Simulation summary

single antimony atom on the ruthenium (0001) surface covered by a full monolayer of hydrogen at fcc hollow sites, no chemical reaction with the support by r²SCAN+rVV10 (remark: this method missed its lab check; includes the adatoms' reaction with the surface's H) → adsorption energy relative to the isolated gas-phase atom (positive = exothermic) 3.37 eV
Re adatom on bare NiAl(110), no chemical reaction with the support by RPBE (remark: the same calculation in r2SCAN+rVV10 missed its lab check) → adsorption energy relative to the isolated gas-phase atom (positive = exothermic) 3.35 eV
adsorbed Co monomer on Ge(100)-(2×1) with one H at each end of every surface dimer, including reactions with the surface by rev-vdW-DF2 (remark: the same calculation in r2SCAN+rVV10 missed its lab check; an atom lies within the surface; it reacts with the surface, and a lower structure may well be missing) → adsorption energy relative to the isolated gas-phase atom (positive = exothermic) 2.91 eV
Fe adatom on bare TaC(100), no chemical reaction with the support by r²SCAN+rVV10 (remark: this method missed its lab check) → adsorption energy relative to the isolated gas-phase atom (positive = exothermic) 3.19 eV
a single Nb adatom on TiN(111), with a full layer of F in the places of the next N, including any reaction with the surface by GGA-PBEsol (remark: the same calculation in r2SCAN+rVV10 missed its lab check; it reacts with the surface, and a lower structure may well be missing; the program warned about an electronic state; an idealized termination) → adsorption energy relative to the isolated gas-phase atom (positive = exothermic) 3.25 eV
a single Au adatom on monolayer MoSe2, unreacted with the surface by HSE06+D3(BJ)//r²SCAN+rVV10 (remark: the same calculation in r2SCAN+rVV10 missed its lab check) → adsorption energy relative to the isolated gas-phase atom (positive = exothermic) 1.02 eV
single Mn adatom on bare CoSi2(111), ending in a Si-Co-Si trilayer, no chemical reaction with the support by r²SCAN+rVV10 (remark: this method missed its lab check) → adsorption energy relative to the isolated gas-phase atom (positive = exothermic) 4.55 eV
Fe adatom on bare RuAl(110), no chemical reaction with the support by GGA-PBEsol (remark: the same calculation in r2SCAN+rVV10 missed its lab check) → adsorption energy relative to the isolated gas-phase atom (positive = exothermic) 4.74 eV
isolated Ru adatom on the (101) surface of α-cristobalite SiO2 carrying 4.9 Cl atoms per nm², no chemical reaction with the support by rev-vdW-DF2 (remark: the same calculation in r2SCAN+rVV10 missed its lab check; may include a change of the surface itself; rests on an intact structure that is metastable against reacting with the surface) → adsorption energy relative to the isolated gas-phase atom (positive = exothermic) 1.10 eV
isolated In adatom on single-layer MoTe2, no chemical reaction with the support by GGA-PBEsol (remark: the same calculation in r2SCAN+rVV10 missed its lab check) → adsorption energy relative to the isolated gas-phase atom (positive = exothermic) 1.29 eV
Re adatom on bare RuO2(110), including reactions with the surface by RPBE (remark: the same calculation in r2SCAN+rVV10 missed its lab check; it reacts with the surface, and a lower structure may well be missing; the slab's magnetism may be an artefact) → adsorption energy relative to the isolated gas-phase atom (positive = exothermic) 6.48 eV
Ta/Rh(111) (single adatom), no chemical reaction with the support by RPBE (remark: the same calculation in r2SCAN+rVV10 missed its lab check) → adsorption energy relative to the isolated gas-phase atom (positive = exothermic) 7.26 eV